Computed values

Crystal & Space group & Case & Theory & Result \\
\hline
pyrochlore Bi2Sn2O7 & Fd-3m & 119Sn Mössbauer spectrum & r²SCAN & isomer shift against CaSnO3 or SnO2 (Sn) 0.12 mm/s; quadrupole splitting (Sn) -0.51 mm/s; field gradient Vzz (Sn) 6.17 ×10²¹ V/m²; field gradient's asymmetry (Sn) 0.00 \\
ScSnH & #187 & 119Sn nuclear gamma resonance (NGR) spectrum & r²SCAN & isomer shift against CaSnO3 or SnO2 (Sn) 2.23 mm/s; quadrupole splitting (Sn) 2.65 mm/s; field gradient Vzz (Sn) -32.0 ×10²¹ V/m²; field gradient's asymmetry (Sn) 0.00 \\
antiperovskite La$_{3}$SnC & - & 119Sn nuclear gamma resonance (NGR) spectrum & r²SCAN & isomer shift against CaSnO3 or SnO2 (Sn) 1.78 mm/s; quadrupole splitting (Sn) 0.00 mm/s \\
Sc$_{2}$SnSe$_{4}$ & #63 & 119Sn nuclear gamma resonance (NGR) spectrum & r²SCAN & isomer shift against CaSnO3 or SnO2 (Sn) 3.81 mm/s; quadrupole splitting (Sn) -1.77 mm/s; field gradient Vzz (Sn) 21.3 ×10²¹ V/m²; field gradient's asymmetry (Sn) 0.19 \\
Tl3MnSn2Te6 & C2/m & 119Sn Mössbauer spectrum & r²SCAN+rVV10 & isomer shift against CaSnO3 or SnO2 (Sn) 2.68 mm/s; quadrupole splitting (Sn) -0.07 mm/s; field gradient Vzz (Sn) 0.86 ×10²¹ V/m²; field gradient's asymmetry (Sn) 0.13 \\
YSn & #63 & 119Sn nuclear gamma resonance (NGR) spectrum & r²SCAN & isomer shift against CaSnO3 or SnO2 (Sn) 1.88 mm/s; quadrupole splitting (Sn) 1.14 mm/s; field gradient Vzz (Sn) -13.5 ×10²¹ V/m²; field gradient's asymmetry (Sn) 0.29 \\
KSn$_{2}$I$_{6}$ & #12 & 119Sn nuclear gamma resonance (NGR) spectrum & r²SCAN+rVV10 & isomer shift against CaSnO3 or SnO2 (Sn) 3.08 mm/s; quadrupole splitting (Sn) 0.36 mm/s; field gradient Vzz (Sn) -4.22 ×10²¹ V/m²; field gradient's asymmetry (Sn) 0.37 \\
Sr$_{2}$ZnSnN & #11 & 119Sn nuclear gamma resonance (NGR) spectrum & r²SCAN+rVV10 & isomer shift against CaSnO3 or SnO2 (Sn) 2.06 mm/s; quadrupole splitting (Sn) -2.41 mm/s; field gradient Vzz (Sn) 28.8 ×10²¹ V/m²; field gradient's asymmetry (Sn) 0.25 \\
Pd$_{4}$SnSb & #62 & 119Sn nuclear gamma resonance (NGR) spectrum & r²SCAN & isomer shift against CaSnO3 or SnO2 (Sn) 1.69 mm/s; quadrupole splitting (Sn) -1.43 mm/s; field gradient Vzz (Sn) 17.0 ×10²¹ V/m²; field gradient's asymmetry (Sn) 0.33 \\
Li$_{2}$CrSnF$_{6}$ & #1 & 119Sn nuclear gamma resonance (NGR) spectrum & r²SCAN & isomer shift against CaSnO3 or SnO2 (Sn) 3.80 mm/s; quadrupole splitting (Sn) 1.65 mm/s; field gradient Vzz (Sn) -19.7 ×10²¹ V/m²; field gradient's asymmetry (Sn) 0.26 \\
NaScSn$_{2}$Cl$_{8}$ & #10 & 119Sn nuclear gamma resonance (NGR) spectrum & r²SCAN+rVV10 & isomer shift against CaSnO3 or SnO2 (Sn) 4.24 mm/s; quadrupole splitting (Sn) 0.40 mm/s; field gradient Vzz (Sn) -4.73 ×10²¹ V/m²; field gradient's asymmetry (Sn) 0.43 \\
Tb$_{2}$SnI$_{2}$ & #166 & 119Sn nuclear gamma resonance (NGR) spectrum & r²SCAN+rVV10 & isomer shift against CaSnO3 or SnO2 (Sn) 1.86 mm/s; quadrupole splitting (Sn) 0.06 mm/s; field gradient Vzz (Sn) -0.71 ×10²¹ V/m²; field gradient's asymmetry (Sn) 0.00 \\